B3LYP-D4/C-PCM run on third intermediate in the aqueous cleavage of the Ge-Ge bond of Ge(OH)-Ge at a corner of a ten-atom cage cut from germanium and capped with H, as on a (111) face (a cluster model of germanium) by HF2⁻, 3 further explicit waters, etchant at 1 mol/L, associative path; at this point: with the bond broken and a new group on the center finished: length of the Ge–Ge bond to the leaving group = 3.878 angstrom, interatomic distance between Ge and F in the new bond = 1.842 angstrom, angle θ between the newly formed bond and the bond to the leaving group (LG) = 171 deg
B3LYP-D4/C-PCM run on transition state in the aqueous oxidation of the Ge-Ge bond of GeH2(GeH3)-GeH3 (a cluster model of germanium) by HO2⁻, 1 further explicit water, etchant at 1 mol/L, one-step oxidation; at this point: 2 Ge-O bonds form, Ge-Ge breaks and O-O breaks finished: length of the Ge–Ge bond to the leaving group = 2.573 angstrom, magnitude of the imaginary frequency ν‡ = 474 cm⁻¹, germanium–oxygen separation along the forming bond = 2.098 angstrom, angle between the incoming and leaving groups at the reaction center = 58 deg